GaInSe<sub>3</sub> (space group P2<sub>1</sub>/m)
functional: GAM
calculated smallest direct gap: 0.759 eV